| compound | system | method | remark | 10 eV total electron ionisation (EI) cross-section [Å²] | 12 eV total electron ionisation (EI) cross-section [Å²] | 15 eV total electron ionisation (EI) cross-section [Å²] | 20 eV total electron ionisation (EI) cross-section [Å²] | 30 eV total electron ionisation (EI) cross-section [Å²] | 50 eV total electron ionisation (EI) cross-section [Å²] |
|---|---|---|---|---|---|---|---|---|---|
| gaseous InCl(OEt) | name: chloro(ethoxo)indium | binary-encounter-Bethe (BEB) theory on G0W0 levels//ωB97X-D3(BJ) | not checked against measurements | 0.120 | 0.723 | 2.51 | 5.86 | 10.5 | 14.5 |
| gaseous BMe2(NiPr2) | name: (diisopropylamino)dimethylborane | binary-encounter-Bethe (BEB) theory on G0W0 levels//ωB97X-D3(BJ) | not checked against measurements | 0.146 | 0.676 | 3.33 | 9.92 | 19.5 | 27.1 |
| gaseous TeI | name: tellurium monoiodide | binary-encounter-Bethe (BEB) theory on G0W0 levels//ωB97X-D3(BJ) | not checked against measurements | 0.690 | 2.02 | 4.44 | 7.27 | 10.3 | 11.5 |
| gaseous CrBr2 | name: chromium dibromide | binary-encounter-Bethe (BEB) theory on G0W0 levels//ωB97X-D3(BJ) | not checked against measurements | 0.00955 | 0.674 | 2.84 | 5.77 | 9.26 | 11.7 |
| gaseous SiHFBr | name: bromofluorosilyl radical | binary-encounter-Bethe (BEB) theory on G0W0 levels//ωB97X-D3(BJ) | not checked against measurements | 0.0659 | 0.352 | 1.46 | 3.40 | 6.09 | 8.12 |
| gaseous GaH3(NCMe) | name: (acetonitrile)trihydridogallium | binary-encounter-Bethe (BEB) theory on G0W0 levels//ωB97X-D3(BJ) | not checked against measurements | 0.0231 | 0.681 | 1.82 | 4.07 | 7.44 | 10.3 |
| gaseous SbMe2Ph | name: dimethyl(phenyl)antimony | binary-encounter-Bethe (BEB) theory on G0W0 levels//ωB97X-D3(BJ) | not checked against measurements | 0.681 | 2.26 | 5.31 | 11.2 | 19.2 | 25.1 |
| gaseous AlH | name: aluminium monohydride | binary-encounter-Bethe (BEB) theory on G0W0 levels//ωB97X-D3(BJ) | not checked against measurements | 0.653 | 1.35 | 2.35 | 3.61 | 4.68 | 4.89 |